First-principles data

According to ωB97X, S substituting for Cl (site 1 of 2) in Na2CdSnCl6 in R3 (1 in 24) (remark: doubtful) has a theoretical largest gap near E_F of 5.587 eV. At the LDA level, NaAg₃HfS₄ in P-43m shows a theoretical largest gap near E_F of 1.120 eV and a theoretical gap between the highest occupied and lowest unoccupied levels of 1.120 eV. At the optB88-vdW level, Zn3Se2Te in C222 shows a theoretical largest gap near E_F of 1.139 eV and a theoretical gap between the highest occupied and lowest unoccupied levels of 1.139 eV. At the r2SCAN level, the point defect Va_O× (site 2 of 2) in Mg₂AlBiO₆ in R3 (40-atom host supercell) shows a theoretical largest gap near E_F of 1.554 eV and a theoretical gap between the highest occupied and lowest unoccupied levels of 1.363 eV. At the HISS level, Ge substituting for N (4-fold site) in LaTaN2O in P21/m (1 in 12) shows a theoretical largest gap near E_F of 1.364 eV, a theoretical gap between the highest occupied and lowest unoccupied levels of 1.364 eV, a total magnetization of the cell of 1 Bohr magnetons and a max. atomic spin moment m_s of 0.301 Bohr magnetons. As measured, undoped LaTaN2O (perovskite) has an optical gap of 2.0 eV (powder, from absorption onset wavelength, diffuse reflectance). According to r2SCAN, ScGe₂TaO₈ in I-4m2 has a theoretical largest gap near E_F of 4.356 eV and a theoretical gap between the highest occupied and lowest unoccupied levels of 4.356 eV. According to DD-r2SCANH, Ga₅AlP₂As₄ in P3m1 has a theoretical largest gap near E_F of 1.647 eV and a theoretical gap between the highest occupied and lowest unoccupied levels of 1.647 eV. At the HSE06 level, the point defect Sb_Te (next to 3 Ge and 2 La) in LaAgGeTe₃ in P2₁/m (1/12 substitution) shows a theoretical largest gap near E_F of 0.700 eV, a theoretical gap between the highest occupied and lowest unoccupied levels of 0.170 eV, a total magnetization of the cell of 1 Bohr magnetons and a max. atomic spin moment m_s of 0.240 Bohr magnetons.